Q: What does HSE06 with spin-orbit coupling give for CuRb$_{2}$Sb (Cmcm)?
A: The minimum direct gap minus fundamental gap from HSE06 with spin-orbit coupling is 0.05 eV and the SOC-induced band gap narrowing (HSE06) is 0.01 eV.

Task: estimate the r²SCAN result for a (1 0 0)-oriented surface of Cu$_{2}$GeS$_{3}$ (Imm2).
Answer: surface energy 0.4 J/m²

Q: What does the study of adsorption in BEEF-vdW (on RPBE's structures) give for a (0 0 1)-oriented surface of AlAg$_{9}$Ru$_{10}$Zr$_{5}$Sc$_{10}$ (I4) (slab: large)?
A: The BEEF-vdW ensemble uncertainty in the H adsorption energy is 0.13 eV, the Bayesian error estimate for the CO adsorption energy (BEEF-vdW) is 0.11 eV and the BEEF-vdW ensemble uncertainty in the adsorption energy difference between H and CO is 0.12 eV.

Task: estimate the HSE result for cubic BAs (F-43m).
Answer: formation energy from the elements -0.1 eV per atom